{"compound": "H-covered In0.5Ga0.5P(001)-2×2", "system": "band of the symmetric P-H stretch of PH2 bonded to P (one mode per cell) at the reacting site after the step PH3(g) + H* → PH2* + H2(g) (at a surface P atom; with one H on each dimer), 1.3 nm² cell", "method": "DFT (PBEsol)", "remark": "the product may have lower forms", "average length of the stretching bonds [Å]": 1.435}
{"compound": "monoclinic HfO2", "space_group": "P21/c", "system": "Au on Hf's site, charge +2, spin 1/2, about C1 symmetry, nucleus: Hf with 7 O at 2.01 to 2.29 Å, 2.19 Å from the atom with the most spin, mean of 2 alike", "method": "DD-PBE0 on HSE06 geometries", "remark": "the isotropic part lacks core polarization", "isotropic component of the ¹⁷⁷Hf hyperfine tensor [MHz]": -14.5, "dipolar ¹⁷⁷Hf hyperfine coupling constant T (A∥ = a_iso + 2T) [MHz]": 0.76}
{"compound": "CH3C on a C54 TiSi2(131) surface terminated by both Si and Ti atoms (indexed with a < b < c)", "method": "RPBE//rev-vdW-DF2", "remark": "the same calculation in rev-vdW-DF2 missed its lab check", "energy of formation from CH4(g) and H2(g) [eV]": 2.07}
{"compound": "gaseous Y(OMe)3⁺", "system": "doublet, cation of: trimethoxoyttrium", "method": "ωB97X-D3(BJ)", "net Hirshfeld charge on the Y atom [e]": 1.12, "minimum q_Hirshfeld among the OMe ligands [e]": -0.21, "most positive Hirshfeld (stockholder) charge on a coordinated methoxy group [e]": 0.31, "unpaired spin population on yttrium from Hirshfeld analysis": 0.01, "minimum Hirshfeld spin population on a single methoxide ligand": 0.01, "highest Hirshfeld spin density on a single methoxy group": 0.97}
{"compound": "amorphous InGaZnO4 with a low mass density of 4.75 g cm⁻³", "system": "O atom (bonded to 2 Ga and 1 Zn at 1.81 to 1.96 Å) (the higher in coupling of 2 such), quenched, defect-free, sample ID 5", "method": "r2SCAN with semicore states", "remark": "such values missed their lab check; a learned potential made the glass", "C_Q (e²qQ/h) of ¹⁷O [MHz]": 5.06}
{"compound": "wurtzite GaN", "space_group": "P63mc", "system": "F on N's site, charge +1, spin 1/2, about Cs symmetry, nucleus: Ga with 3 N at 1.95 Å, with the most spin", "method": "r2SCAN on HSE06 geometries", "remark": "this charge is never the stable one", "⁶⁹Ga quadrupole coupling constant [MHz]": 29.5, "N↑ − N↓ in the atom's Voronoi cell [electrons]": 0.355}
{"compound": "surface-bound O atom on a slab of NiAl(110) with Al and Ni in the top layer", "system": "O at its most stable site, 1.4 atoms/nm²", "method": "rev-vdW-DF2", "lowest of the three vibrational frequencies of O (host atoms fixed) [1/cm]": 295, "frequency ν of the second stiffest of the three localized O modes with the host held fixed [1/cm]": 447, "frozen-host frequency of the hardest of the three vibrational modes of the oxygen atom [1/cm]": 507}
{"compound": "gas-phase reaction ZnMe(nPr) → ZnMe + nPr", "method": "PBE0-D3(BJ)", "d_reactant(Zn-C), leaving ligand [Å]": 1.942, "overall Wiberg-Mayer bond order between the leaving ligand and the rest of the complex": 0.55, "relaxed force constant of the bond that breaks [N/m]": 216, "sum of Bader atomic charges over the leaving ligand in the reactant [e]": -0.39, "electronic dissociation energy to frozen fragments [kJ/mol]": 325}
{"compound": "hydrogenated amorphous silicon carbonitride (SiCN:H) with 21% H (modelled as Si46N32C26H28)", "system": "reaction Si-C + H2O → Si-OH + H-C of one molecule with one Si-C bond, at one 1.9 Å bond picked as typical, with the attacked Si bonded to 2 N and 2 C, and the leaving C to 2 H and 2 Si at angles of 107°, 110° and 112° to the bond, at the transition state", "method": "r2SCAN+rVV10", "remark": "the glass is a bond-switching model", "imaginary normal-mode frequency with the remainder of the glass matrix immobilized [1/cm]": 649, "Si–C distance (attacked atom to leaving atom) [Å]": 2.48, "interatomic distance from the attacked Si center to the O of the reacting molecule [Å]": 1.76, "separation of the migrating hydrogen from the molecule-derived oxygen [Å]": 1.04, "distance between the leaving C and the transferred H [Å]": 1.55}
{"compound": "4H-silicon carbide", "space_group": "P63mc, hexagonal", "system": "O_{i}-C_{i} pair, 4H polytype, charge +1, spin 1/2, about Cs symmetry, nucleus: Si with 4 C at 1.86 to 1.88 Å, 2.76 Å from the atom with the most spin, mean of 2 alike", "method": "hybrid DFT (HSE06)", "remark": "the isotropic part lacks core polarization", "isotropic hyperfine interaction with the ²⁹Si nucleus [MHz]": -92.9, "anisotropic part b of the silicon-29 hyperfine interaction (where A∥ = a + 2b) [MHz]": -6.39}
{"compound": "As dangling-bond defect (two As–Ga back bonds, one As–Al) in the interfacial region of Al2O3 on As-terminated GaAs(001)", "system": "1.0 Å into the GaAs from interface 2, the lower As-terminated (001) face of GaAs against Al2O3, total charge 0, reaction: among the atoms of As• + HF, a step that breaks As-H and Al-F and forms As-H and Al-F", "method": "r2SCAN+rVV10", "remark": "one path at one site in one model; a more direct path may be much lower; an end point may not be fully relaxed; more than one step, with one saddle converged; not checked against measurements", "E_a (forward) [eV]": 1.96, "backward barrier [eV]": 0.84}
{"compound": "gas-phase dissociative ionization e⁻ + YMe2(OH) → YMe(OH)⁺ + CH3 + 2 e⁻", "method": "B2GP-PLYP-D3(BJ)//ωB97X-D3(BJ)", "remark": "not checked against measurements", "thermodynamic threshold (T = 0 K) [eV]": 8.39}
{"compound": "Cu(110) + 16.7 H/nm² (adsorbed on the bare surface)", "system": "0.72 nm² surface cell", "method": "r2SCAN+rVV10", "remark": "a rebuilt layer, which a real surface needn't reach", "⟨q_Bader⟩, added H, CN_Cu = 3 [e]": -0.30, "⟨d(H–Cu)⟩ for added H bonded to 3 Cu [Å]": 1.718}
{"compound": "gaseous WOCl4(NHMe2)⁺", "system": "doublet, in loosely held pieces, cation of: tetrachloro(dimethylamine)oxotungsten", "method": "ωB97X-D3(BJ)", "Hirshfeld spin on each Cl": 0.00}
{"compound": "dehydrated amorphous SiO2 with 1.4 free OH groups per nm² and strained, exposed Si atoms", "system": "SiHCl3 adsorbed, surface cell area 1.45 nm², p = 10 Pa", "method": "transition-state theory on optB88-vdW//r2SCAN+rVV10", "remark": "not checked against measurements; one patch of a glass that a learned potential made; the slab has a lower form", "log10(equilibrium coverage) of the molecularly adsorbed species at 250 °C, as a fraction of sites and with reactions neglected": -5.7}
{"compound": "the aqueous cleavage of the Si-O bond of Si(CH3)2(CH2OC(O)(C(CH3)(=CH2)))-OCH2CH3 by acid hydrolysis with H3O⁺", "system": "3 further explicit waters, etchant at 1 mol/L, associative path", "method": "ωB97M-V/SMD//B3LYP-D4", "remark": "this method missed its lab check", "Gibbs free energy of the reactant complex relative to the separated reactants at 25 °C [kJ/mol]": 20.4, "G(TS1) − G(separated reactants) for Si–O bond formation with H transfer at 25 °C [kJ/mol]": 63.5, "Gibbs free energy of the intermediate (adduct) relative to the separated reactants at 25 °C [kJ/mol]": 50.4, "ΔG(separated reactants → TS2) for Si–O bond cleavage with transfer of hydrogen at 25 °C [kJ/mol]": 64.2, "Gibbs energy ΔG of the post-reactive complex relative to the reactants at infinite separation (25 °C) [kJ/mol]": 18.3}
{"compound": "AlMe3 adsorbed on hydroxylated rutile SnO2(110), with 4.7 terminal OH and 4.7 bridging OH per nm²", "system": "coverage 0.78 per nm², intact", "method": "ωB97M-V//r2SCAN+rVV10", "remark": "not checked against measurements; depends on the slab's thickness; at best metastable, as a reacted form is lower in r2SCAN+rVV10", "adsorption energy with respect to half a free trimethylaluminum dimer [eV]": -0.83}
{"compound": "amorphous Al2O3 with 7.2 OH per nm²", "system": "C atom (bonded to H and 2 C; C-C 1.41 Å; one of 3 alike) of intact adsorbed MgCp2, coverage 0.90 per nm²", "method": "PBEsol ΔSCF on r2SCAN+rVV10 geometries", "remark": "its lab check passed, but had no case like this; one small patch, and a learned potential made the glass; the surface is metastable, as it has a lower form; partly dissociated, with a bond stretched by over 18%; a bond of the surface opens", "C 1s BE (vs. E_vac of the adsorbate-free surface, one-point calibration to experiment) [eV]": 287.94}
{"compound": "thermal atomic layer deposition of WSi2 from WCl5, followed by SiCl4 and then H2, on the Si-terminated (112) surface of tetragonal WSi2", "system": "doses: 10 Pa for 2 s then 100 Pa for 10 s then 100 Pa for 10 s, with 5 s purges", "method": "a mean-field microkinetic model on rev-vdW-DF2 (worse than guessing on published processes)", "remark": "this model missed its lab check; some by-products' volatility is assumed; saturation is unsure, as dense layers rebuild the surface; no growth of WSi2, with solid WCl2 favoured; that may be false, as this functional puts deposition too far uphill", "net Si deposition per ALD cycle at 200 °C [atoms/nm²]": 0.00, "net W deposition per ALD cycle at 200 °C [atoms/nm²]": 0.00}
{"compound": "Si3N4 on Si(001)", "system": "Si atom (bonded to 4 N at 1.72 to 1.88 Å; 2.3 Å from the defect's centre; 3.6 Å into the amorphous Si3N4 from the interface) at interstitial H (charge +1; 1.5 Å into the amorphous Si3N4 from the interface) in a stack", "method": "HSE06 ΔSCF", "remark": "atoms' shifts narrowly missed their lab check; one small model of the interface; the frozen core made Si's shifts 12% too large in test molecules; includes this model's interface dipole", "Si 2p BE shift (zero at the mean line inside defect-free Si) [eV]": 3.77}
{"compound": "gaseous RuOI⁺", "system": "singlet, cation of: iodooxoruthenium", "method": "ωB97X-D3(BJ)", "remark": "a ground state's spin is unsure", "Ru–O distance [Å]": 1.576, "Ru–I distance [Å]": 2.445, "∠I–Ru–O [°]": 131}
{"compound": "aluminum (Al)", "space_group": "Fm-3m, cubic", "system": "cleavage fracture on a (111) plane decorated with Mo_Al substitutional defects, Mo at the cleaved surface after relaxation, Mo areal density 3.63 nm⁻², i.e. 1 per 4 in-plane primitive cells, uncharged cell, interlayer spacing 2.30 Å at the cut", "method": "DFT (r2SCAN)", "work function (of the face with Mo) [eV]": 4.19}
{"compound": "H2 adsorbed on bare RuAl(110)", "system": "coverage 1.00 per nm², intact", "method": "r2SCAN+rVV10", "remark": "partly dissociated, with a bond stretched by over 18%", "net atoms-in-molecules (Bader) charge on the adsorbate [e]": -0.09, "work function change upon adsorption [eV]": -0.12}
{"compound": "gas-phase oxidative addition Ir(C2H4)Cp + H2O → IrH(C2H4)Cp(OH)", "method": "r2SCAN-D4//ωB97X-D3(BJ)", "remark": "the same calculation in ωB97M-V missed its lab check on transition metals' reaction enthalpies", "ΔH_r(T = 298 K) [kJ/mol]": -95.6}
{"compound": "gas-phase reaction cyclo[CH(CH2CH3)CH2CH2CH2CH2CH2] → cyclo[CH2CH2CH2CH2CH2CH] + C2H5", "method": "a collision-limit estimate on ωB97M(2)//PBE0-D3(BJ) with Lindemann falloff", "remark": "not checked against measurements", "log k upper limit (base 10, k in s⁻¹) at 300 °C and 100 Pa N2": -13.2}
{"compound": "ScF3 in its bulk form", "space_group": "Pm-3m", "system": "etch reaction ScF3(s) + 2 NH3(g) → ScF3(NH3)2(g)", "method": "RPBE//r2SCAN+rVV10", "remark": "only r2SCAN+rVV10 has a lab check's verdict", "ΔE_rxn per atom removed (overall reaction) [eV]": 0.52}
{"compound": "adsorbate-free Ru (0001) facet", "system": "C atom (bonded to 3 H and C) of intact adsorbed BuNH2, adsorbed at a surface density of 0.99 × 10¹⁴ per cm²", "method": "r2SCAN on r2SCAN+rVV10 geometries", "atoms-in-molecules (AIM) charge on C in the ground state [e]": 0.04, "final-state Bader charge of C, including the core-hole charge [e]": -1.14, "Bader electrons gained by the adsorbate upon core-hole creation (overestimates the charge transfer)": 0.35}
{"compound": "polar orthorhombic (Pca21) Hf0.5Zr0.5O2 with Mg on 3.12% of the cation sites and compensating vacancies on 1.56% of the O sites", "system": "σ = 0, Zr16Hf15MgO63 SQS (one configuration), monodomain, direction 1 = longest axis, direction 3 = +P defined from the fluorite structure", "method": "DFT-LDA", "remark": "not checked against measurements", "d33 piezoelectric coefficient [pm/V]": -2.6, "d31 piezoelectric coefficient [pm/V]": -0.6, "d32 piezoelectric coefficient [pm/V]": -2.6, "d15 piezoelectric coefficient [pm/V]": -1.7, "d24 piezoelectric coefficient [pm/V]": 8.9, "clamped-film piezoelectric coefficient d33,f along c [pm/V]": -3.73}
{"compound": "elementary step HCOOH* → COOH* + H* on O-covered Mo(110) with 6.2 preadsorbed O atoms per nm²", "system": "surface cell area 1.12 nm²", "method": "harmonic transition-state theory on RPBE//rev-vdW-DF2", "remark": "the layer rearranges into a higher form than its reference, and a lower one may exist; the barrier may be too high, as the path starts above the reactants' lowest state", "log10 k_fwd (s⁻¹) at 200 °C": 11.6, "log10 k_fwd (s⁻¹) at 300 °C": 12.0, "log10 k_fwd (s⁻¹) at 400 °C": 12.2}
{"compound": "amorphous gallium zinc oxide (1:2 Ga:Zn) with one O replaced by F", "system": "O site, original bond lengths 1.82 Å (Ga), 1.92 Å (Zn), 1.99 Å (Zn), Fermi energy at the CBM, relative to ½F2 and ½O2", "method": "hybrid DFT (HSE06)", "remark": "a learned potential made the glass; not checked against measurements; one site in one model", "charged-state formation energy (q = +1) [eV]": -0.58}
{"compound": "pair of neutral B and Pd atoms in vacuum", "system": "lowest electronic state obtained, classical binary collision, repulsive part of the potential only, palladium on boron at rest, incident energy in the lab frame", "method": "scalar-relativistic r2SCAN", "remark": "not checked against measurements", "nuclear stopping power per unit atomic number density at 1084 eV [eV Å²]": 413, "nuclear stopping power per unit atomic number density at 3253 eV [eV Å²]": 744, "nuclear stopping power per unit atomic number density at 10845 eV [eV Å²]": 1140, "nuclear stopping power per unit atomic number density at 32534 eV [eV Å²]": 1480}
{"compound": "SiH4 adsorbate on a clean GaAs(110) substrate", "system": "0.74 intact molecules per nm²", "method": "RPA+rSE@PBEsol//r2SCAN+rVV10", "remark": "not checked against measurements", "binding energy to the surface (negative if bound) [eV]": -0.30}